First-principles data

crystal & symmetry & system & functional & remark & net unpaired spin inside the atomic Voronoi polyhedron [electrons] \\
\hline
monoclinic HfO2 & P21/c & Zr on Hf's site next to interstitial O, charge -1, spin 1/2, about C1 symmetry, nucleus: Hf with 7 O at 2.05 to 2.24 Å, 3.18 Å from the atom with the most spin & PBEsol on HSE06 geometries & this charge is never the stable one & -0.003 \\
4H-CSi & - & B_C-Mg_Si pair, 4H polytype, charge 0, spin 1/2, on the hexagonal site of Si and the quasi-cubic site of C, about C1 symmetry, nucleus: Si with 4 C at 1.86 to 1.88 Å, 1.86 Å from the atom with the most spin & PBEsol on HSE06 geometries & this charge is never the stable one & 0.005 \\